DFT results

Mo(110) clean surface, reaction WF4* → WF3* + F* (further dissociation; following WF6 → WF5* + F* and then WF5* → WF4* + F*; the grafted W is bonded to four Mo of the surface), 1.12 nm² slab cell by RPBE//r2SCAN+rVV10 (remark: not checked against measurements) → activation barrier 0.73 eV, barrier for the reverse reaction 0.38 eV
amorphous indium gallium zinc oxide with an atomic ratio of In:Ga:Zn = 3:1:1, O atom (bonded to 1 In and 2 Ga at 1.81 to 2.11 Å), defect-free, melt-quenched sample 3 by DFT-r2SCAN (remark: such values missed their lab check; a learned potential made the glass) → C_Q(¹⁷O) 4.90 MHz, EFG asymmetry parameter η 0.60
2H-WSe2 in P63/mmc, Hf on W's site by r2SCAN+rVV10 with HSE06 band edges (remark: such peaks were too low in GaN) → luminescence band maximum for radiative capture of a hole by the defect with charge -2 0.76 eV
MnBr(CO)$_2$ + CO dissociation channel of the isolated MnBr(CO)$_3$ molecule by PBE0-D3(BJ)//ωB97X-D3(BJ) (remark: not checked against measurements) → energy required to break the bond at T = 0 K 0.75 eV
amorphous InGaZnO$_4$ with a low mass density of 4.75 g cm⁻³, O atom (neighbours Zn at 1.94 Å (which has 3 O), Zn at 2.06 Å (3 O), In at 2.20 Å (5 O), In at 2.21 Å (5 O); 2.78 Å from the defect) at an O vacancy (charge +2; the missing O was bonded to 1 In and 3 Zn; nearest metals In at 2.0 Å, Zn at 2.0 Å, Zn at 2.3 Å, Zn at 3.1 Å and Zn at 3.2 Å) by HSE06 on r2SCAN geometries (remark: such values missed their lab check; a learned potential made the glass) → C_Q(¹⁷O) 2.07 MHz, EFG asymmetry parameter η 0.60
NHNH adsorbed on the N termination of epsilon-TaN(10$\bar{1}$1) by optB88-vdW//rev-vdW-DF2 (remark: the same calculation in rev-vdW-DF2 missed its lab check) → binding energy to the surface (negative if bound) -4.56 eV, formation energy relative to NH$_3$(g) and H$_2$(g) -1.38 eV
the reaction Cu(acac)2* → Cu(acac)* + acac* on Al-terminated θ-CuAl2(001) precovered with 5.5 CH3 per nm², 1.83 nm² cell, acac: acetylacetonate by RPBE//rev-vdW-DF2 (remark: the saddle has no imaginary mode on a rigid slab; the surface itself rearranges; the layer rearranges into a higher form than its reference, and a lower one may exist) → transition-state energy referenced to the vapour-phase reactant 0.72 eV
180° (010) wall between ferroelectric domains of Pca21 orthorhombic Hf$_{0.917}$La$_{0.042}$Ta$_{0.042}$O$_2$, tetragonal distortion of equal sign in both domains, polar layers at the same height, 1 random configuration, cell size 216 sites by r2SCAN+rVV10 (remark: not checked against measurements) → mean barrier for the wall to move one step, held flat (with oxygen staying in its cation tetrahedron) 103 mJ/m²
gas-phase ion-pair dissociation e⁻ + TiOF → TiF⁺ + O⁻ + e⁻ by r2SCAN-D4//ωB97X-D3(BJ) (remark: not checked against measurements; an electronic state is unsure) → thermochemical onset at 0 K 12.57 eV
single N_Al defect 4.0 Å beneath the Al-terminated Al$_3$Ta(110) surface, N moves off-site on relaxation by RPBE on rescaled rev-vdW-DF2 geometries (remark: the same calculation in rev-vdW-DF2 missed its lab check on pure metals) → substitution energy of N for Al (N referenced to gas-phase NH$_3$ minus 3/2 H$_2$, Al to solid Al) 2.18 eV
monoclinic zirconium(IV) oxide, barium substitutional on zirconium by r2SCAN with HSE06 band edges (remark: a charge may not be stable; the carriers may be the host's own; a further charge may be stable) → q$_{max}$ (stable charge states) 2 e
an isolated pair of neutral Si and Sb atoms, lowest electronic state found, head-on collision, by centre-of-mass energy by scalar-relativistic ωB97M-V (remark: not checked against measurements) → minimum approach distance at an energy of 1000 eV 0.553 Å
metathesis reaction CuCl + Si$_2$H$_6$ → CuH + SiH$_3$SiH$_2$Cl in the gas phase by ωB97X-D3(BJ) → ΔS‡(298 K, 1 bar) relative to separated reactants on the singlet surface -136.4 J/(mol K), zero-point energy correction to the activation enthalpy from separated reactants (singlet pathway) 1.9 kJ mol⁻¹
polar orthorhombic (Pca21) ZrO2 with Al on 6.25% of the cation sites and compensating vacancies on 1.56% of the O sites, clamped to the polar phase's (001) plane at -1% biaxial strain, in its own lowest orientation, one quasi-random Zr30Al2O63 cell by DFT-r2SCAN (remark: not checked against measurements) → energy relative to the polar orthorhombic Pca2_1 film 0.0 meV per formula unit
amorphous form of In$_2$O$_3$, O atom (of a hydroxyl; neighbours In at 2.09 Å (which has 5 O), In at 2.40 Å (4 O), In at 2.49 Å (6 O); H at 0.982 Å; 0.98 Å from the defect) at interstitial H (charge -1; as a hydroxyl; nearest metals In at 2.7 Å, In at 2.8 Å, In at 2.9 Å, In at 3.0 Å and In at 3.1 Å) by HSE06 ΔSCF on r2SCAN geometries (remark: a learned potential made the glass; it may ionize in a larger cell; metals trap two of the electrons, and in HSE06 such forms are almost never as stable as charge +1; without the cell's charged background, about 0.2 eV higher per unit of positive charge) → O 1s chemical shift in binding energy, referenced to the average of all O sites in the defect-free film 0.88 eV
TiN(001)/monoclinic HfO$_2$(010)/TiN(001) capacitor with excess oxygen (7.5 atoms/nm²), N atom (bonded to 5 Ti at 1.89 to 2.33 Å and 1 Al at 2.28 Å; bonded to the added Al; 0.3 Å into the electrode from the electrode's outer plane) at Al on N's site (in the electrode's outer plane) in a stack by LAK ΔSCF on r2SCAN geometries (remark: atoms' shifts narrowly missed their lab check; one small model of the interface; includes a wider rearrangement of the stack; atoms move off their sites) → nitrogen 1s photoelectron binding energy E$_b$ below the Fermi level, calibrated to one experimental reference line 397.06 eV, ΔBE of N 1s (reference: mean line inside the electrode, defect absent) 0.06 eV
amorphous In-Ga-Zn oxide (In:Ga:Zn = 1:3:2), O atom (bonded to 2 Ga and 2 Zn; 2.48 Å from the defect) (the higher in coupling of 2 such) at an O vacancy holding two H (charge 0; as two H on metals; the missing O was bonded to 1 Ga and 3 Zn; nearest metals Ga at 1.8 Å, Zn at 2.0 Å, Zn at 2.2 Å, Zn at 2.2 Å and Ga at 3.0 Å) by LAK on r2SCAN geometries (remark: such values missed their lab check; a learned potential made the glass; the sign means little, as η is near 1) → C_Q(¹⁷O) 2.75 MHz
disordered RuO$_2$ on Ru(0001) with an OH density of 3.8 nm⁻² (ruthenium native-oxide model), reaction O-H* + SiMe2(NMe2)2 → O-SiMe2(NMe2)* + HNMe2 (SiMe2(NMe2)2 = bis(dimethylamino)dimethylsilane), lateral cell area: 1.57 nm² by RPBE//r2SCAN+rVV10 (remark: r2SCAN+rVV10 missed its lab check on barriers; a higher saddle may lie on the way; its electronic state is in doubt; one patch of a glass that a learned potential made) → E$_{TS}$ relative to the separated reactants 1.52 eV
gas-phase reaction CH3N(CH3)CCH → CH3NCCH + CH3 by a collision-limit estimate on PBE0-D3(BJ) with Lindemann falloff (remark: not checked against measurements) → log10(k$_{max}$ / s⁻¹) at 300 °C in 100 Pa N$_2$, with k$_{max}$ an upper bound on the rate constant -5.3
amorphous Ga-Zn oxide (Ga:Zn = 1:5), O atom (bonded to 4 Zn; 2.69 Å from the defect) at an O vacancy (charge +2; the missing O was bonded to 1 Ga and 3 Zn; nearest metals Zn at 2.3 Å, Zn at 2.4 Å, Ga at 2.7 Å, Zn at 2.7 Å and Zn at 3.2 Å) by HSE06 on r2SCAN geometries (remark: such values missed their lab check; a learned potential made the glass) → C_Q(¹⁷O) -2.05 MHz
As in place of one Co atom in the top plane of the ferromagnetic Co(0001) surface by rev-vdW-DF2 (remark: this method missed its lab check on pure metals) → energy to replace one cobalt atom with arsenic, referred to gaseous AsH$_3$ less 3/2 H$_2$ and to ferromagnetic solid cobalt -2.25 eV, seg. energy (ref. like site at depth 4.0 Å, negative favors this site) -1.46 eV
single Cr atom on free-standing ML h-BN with an B-rich 5-7 tilt grain boundary (B-B bonds, misorientation 21.8°), adsorbed state reached from the upper face, periodic substrate layer of 96 atoms by HSE06+rVV10 on r2SCAN+rVV10 geometries (remark: the cell has a second, opposite boundary) → HOMO energy referenced to vacuum at the atom-bearing face -4.22 eV, lowest unoccupied molecular orbital (LUMO) energy with respect to the vacuum on the atom's side of the sheet -2.19 eV
amorphous oxide of In and Zn in the atomic ratio 1:3, In atom (bonded to 6 O; 2.58 Å from the defect) at interstitial H (charge -1; as a hydroxyl; nearest metals Zn at 2.4 Å, In at 2.5 Å, Zn at 2.6 Å, In at 2.6 Å and Zn at 2.8 Å) by HSE06 on r2SCAN geometries (remark: such values missed their lab check, which had only other elements; a learned potential made the glass; metals trap two of the electrons, and in HSE06 such forms are almost never as stable as charge +1; includes a lasting rearrangement of the glass) → ¹¹⁵In quadrupolar coupling constant C_Q 212 MHz
the gas-phase reaction Al(CH3CH(CH2)CH3)Br2 → Al(CH3)Br2 + CH3CHCH2 by r2SCAN+rVV10//PBE0-D3(BJ) (remark: the same calculation in ωB97M-V missed its lab check on main-group barriers) → single-step activation enthalpy at 298 K 127.8 kJ mol⁻¹